DFT results

- Ni2GaAl (P4/mmm, #123): WC DOS near EF (about ±0.2 eV) 0.426 states/eV per atom, mean carrier speed at the Fermi energy 6.999 10⁵ m/s, E − E(Fm-3m) -2.35 meV per atom
- Os3As2 (P-3m1, #164): GGA-PBEsol formation energy 0.5 eV atom⁻¹
- CsK3Zn2Se4 (Cm, #8): r2SCAN meta-GGA (remark: doubtful) mh* (harmonic average over directions) 1.653 m_0
- AgZn3InS5 (P1, #1), pressure: 2 GPa: r2SCAN meta-GGA (remark: without LO-TO splitting) top zone-centre optical mode 358 cm-1